When Pd segregated at the Σ9 (221)[1-10] symmetric tilt grain boundary in bcc Mo (one solute atom per 0.89 nm²) is calculated with RPBE (remark: only its sign in r2SCAN was checked against measurements), the Rice-Wang change in the work of separation per solute atom (negative if embrittling) (solute at its most stable site on either fracture surface) is -0.65 eV.
We ran DFT (r2SCAN) on the fcc Cu Σ13 (510)[001] symmetric tilt grain boundary containing Ta (one solute atom per 0.98 nm²) (remark: only its sign was checked against measurements) and found that its Rice-Wang change in the work of separation per solute atom (negative if embrittling) (solute left where the cleavage finds it) is 1.74 eV and its change in the work of separation per area (solute left where the cleavage finds it) is 0.29 J/m².